## parallel bilayer of GaSe-type AlSe on ZrS2 in AbC AbbA stacking, sites lettered from the bottom, anions in capitals, strained to a common lattice
optB86b-vdW results
remark: not checked against measurements
valence band maximum relative to the vacuum above: -5.996 eV
conduction band minimum relative to the vacuum above: -5.290 eV

## Ir(cyclo[CCHCHCHCH]) adsorbed on Si-terminated IrSi(011) (axes b < a < c) precovered with 15.3 Si per nm², 1.57 nm² cell
optB88-vdW//rev-vdW-DF2 results
remark: the same calculation in rev-vdW-DF2 missed its lab check on clean surfaces; an adsorbed state may be short-lived; the layer is metastable
formation energy (against Ir(s), CH4(g) and H2(g)): 4.46 eV
change in adsorption energy from the clean surface (positive if weaker): -1.21 eV

## product complex of the vapor-phase ligand redistribution RuHCl(CO)3 + SiH4 → RuH2(CO)3 + SiH3Cl, singlet
ωB97X-D3(BJ) results
Ru-Cl distance (bond that the reaction breaks): 4.11 Å
Ru-Cl Mayer bond order (bond that the reaction breaks): 0.03
Si-H distance (bond that the reaction breaks): 2.20 Å
Si-H Mayer bond order (bond that the reaction breaks): 0.14
Ru-H distance (bond that the reaction forms): 1.63 Å
Ru-H Mayer bond order (bond that the reaction forms): 0.71

## cubic titanium carbide (TiC) (space group Fm-3m, No. 225), vacancy-mediated Sn diffusion, on C's site, paired with a vacancy of C
optB86b-vdW on r²SCAN geometries results
remark: not checked against measurements
solute-vacancy binding energy (positive if they attract): 0.09 eV

## SiH3Cl adsorbed on the O-precovered (12.9 nm⁻²), Si-terminated (112) surface of tetragonal WSi2, 1.24 nm² cell
RPBE//rev-vdW-DF2 results
remark: the same calculation in rev-vdW-DF2 missed its lab check on clean surfaces; the surface itself rearranges; it may split as it lands; may include a further rebuilding of the surface; it binds differently on the clean surface
change in adsorption energy from the clean surface (positive if weaker): 0.01 eV

## slab model of the tetragonal HfO2 (101) surface (P42/nmc, free-standing, 6 cation layers), indexed on a 3.6 × 3.6 × 5.2 Å cell, with 2 H2O taken up on each face, doped with 1 La for Hf and 1 interstitial H per 45 Å² cell, dopants in the second cation layer at the face with the lower vacuum level before doping
one-shot HSE06 on r²SCAN+rVV10 orbitals and geometries results
remark: the same calculation in r2SCAN+rVV10 missed its lab check; the doped film is only metastable
segregation energy from the film's middle (negative if favorable): -0.323 eV per La

## Al(hfac) adsorbed on Rh(100), hfac: hexafluoroacetylacetonate
rev-vdW-DF2 results
remark: this method missed its lab check
formation energy (against Al(s), H2O(g), CH4(g), HF(g) and H2(g)): 5.72 eV

## Zn-substituted InAlP2 (P-4m2, 3.12% of In atoms replaced, dopant density 3.4×10²⁰ cm⁻³), ordered alloy, periodic array of neutral dopants, at the undoped r2SCAN lattice, no spin-orbit coupling
r²SCAN results
remark: not checked against measurements
dopant scattering potential for holes (rms matrix element times cell volume, between states 0.48 Å⁻¹ apart and 0.17 eV from the band edge): 120 eV Å³

## amorphous La2Si2O7, reaction Si-O + NH3 → Si-NH2 + H-O of one molecule with one Si-O bond, at one 1.62 Å bond picked for a low transition state, with the attacked Si bonded to 4 O, and the leaving O to 1 Si and 2 La at angles of 85° and 125° to the bond
r²SCAN+rVV10 results
remark: this method missed its lab check on reaction energies; a learned potential made the glass; other bonds change too; the search is unsure in glasses with a metal
free energy of reaction (each gas at 1 bar, 25 °C): 0.40 eV
free energy of reaction (each gas at 1 bar, 400 °C): 1.03 eV
free energy of reaction (each gas at 1 bar, 900 °C): 1.80 eV

## ZnInGaO4 (space group R3m), Ti on In's site, ordered model, charge +1, no free-carrier scattering, 1e20 defects/cm³
r²SCAN + T-matrix and Boltzmann transport results
remark: this method missed its lab check on dopants that give free carriers; the defect's scattering is probably a little low; the real, disordered material conducts heat much less well
lattice thermal conductivity at 300 K (along c): 16.0 W/(m K)

## O-deficient site (V_O) with added N close to the a-Al2O3/a-InGaZnO4 interface, 0.7 Å into the amorphous InGaZnO4 from interface 2
HSE results
remark: one site in one model; a metastable level; the glass itself may hold the carrier; the passivant doesn't stay bonded at the defect; includes a wider rearrangement of the stack; an unsure charge correction; its depth differs with its charge; this method missed its lab check
transition level above valence band of amorphous InGaZnO4 (+5/+4): 1.95 eV

## zinc oxide (ZnO), Zn-site Tc, net spin 2 μB at charge +3 and 1 μB at charge +2
r²SCAN results
remark: the spin is unsure; this method missed its lab check
transition level above valence band (+3/+2): 0.68 eV
transition level below conduction band (+3/+2): 0.58 eV

## La_Si near the interface of SiO2 with the polar (0001) and (000-1) faces of 4H-SiC, 3.0 Å into the amorphous SiO2 from interface 2, the C face, (000-1), of 4H-SiC against SiO2, at a site bonded to 1 C + 3 O
TASK results
remark: one site in one model; shallow levels aren't counted; includes a wider rearrangement of the stack
stable charge with the Fermi level at the VBM of 4H-SiC: 1 e
stable charge with the Fermi level at the CBM of 4H-SiC: -1 e

## sapphire (Al2O3), Pt interstitial, charge +1, spin 1/2, about C1 symmetry, nucleus: Al with 6 O at 1.84 to 2.01 Å, 4.0 Å from the atom with the most spin
r²SCAN on HSE06 geometries results
remark: the isotropic part lacks core polarization
isotropic ²⁷Al hyperfine coupling a: 13.6 MHz
axial ²⁷Al hyperfine coupling b (A∥ = a + 2b): 1.43 MHz

## [Cr(C2H8NO)(OH)(H2O)4]³⁺(aq), octahedral, quartet, ligand bound by 1 alcohol OH, protonated at amine N and coordinated alcohol O; ligand, in any protonation state: ethanolamine
ωB97M-V/SMD//B3LYP-D4 with no outer waters results
HOMO energy: -10.709 eV
LUMO energy (may be a diffuse state): -0.069 eV
continuum solvation energy: -1784.1 kJ/mol
dipole moment (about the center of mass): 5.24 D

## indium phosphide (InP), Sb_{i} diffusion, path: the lowest for long-range travel, charge +1
HSE results
remark: a rival form or path lies close; the same calculation in r2SCAN missed its lab check
lowest principal value of the saddle's elastic dipole less the ground state's orientation average (positive if it expands the crystal): -7.1 eV
middle principal value of the saddle's elastic dipole less the ground state's orientation average (positive if it expands the crystal): -2.3 eV
highest principal value of the saddle's elastic dipole less the ground state's orientation average (positive if it expands the crystal): 5.1 eV